Formula  Space group  Method  Result
Nd2O6W  C2/c, monoclinic  r2SCAN shifted to the HSE06 gap  long-wavelength limit of the optical refractive index n∞ 2.06; ion-clamped dielectric constant 4.24; n(589 nm) 2.11; Δn (long-wavelength limit) 0.075; 589 nm birefringence 0.084; Abbe coefficient 33
ScI3  R-3  r2SCAN shifted to the HSE06 gap + spin-orbit coupling  long-wavelength limit of the optical refractive index n∞ 2.24; ion-clamped dielectric constant 5.03; n(589 nm) 2.42; Δn (long-wavelength limit) 0.061; 589 nm birefringence 0.094; Abbe coefficient 7.8
TiP3O9  Cc  r2SCAN+U shifted to the HSE06 gap  long-wavelength limit of the optical refractive index n∞ 1.63; ion-clamped dielectric constant 2.66; n(589 nm) 1.65; Δn (long-wavelength limit) 0.021; 589 nm birefringence 0.023; Abbe coefficient 50
K2Cu2NpSe4  C2/m  r2SCAN+rVV10 shifted to the HSE06 gap  long-wavelength limit of the optical refractive index n∞ 2.59; ion-clamped dielectric constant 6.72; n(589 nm) 2.97; Δn (long-wavelength limit) 0.437; 589 nm birefringence 0.845; photon energy at which the direct absorption coefficient reaches 1 μm⁻¹ 1.50 eV